First-principles data

Formula	System	Functional	Remark	Result
Ti diffusion along the coincidence interface of Mo(001) with TiN(001)	matched at 8:9 surface cells, rotated by 45°, TiN strained by -0.7% and -0.7%	r2SCAN	this method missed its lab check; an idealized interface	Ti–V pair migration energy along [010] (Mo sites) 1.80 eV; Ti–V pair migration energy along [-100] (Mo sites) 1.80 eV; migration energy of the Ti interstitial or interstitialcy along [010] 2.22 eV; migration energy of the Ti interstitial or interstitialcy along [-100] 2.22 eV
Ti diffusion along the Σ3(112)[1-10] symmetric tilt GB in bcc Mo	-	r2SCAN	this method missed its lab check	Ti–V pair migration energy along [1-10] (Mo sites) 1.43 eV; Ti–V pair migration energy along [11-1] (Mo sites) 1.30 eV